Computed values

Q: What does HISS give for Ca3Pd2 in R-3?
A: The DOS near EF (about ±0.4 eV) is 0.365 states/eV per atom.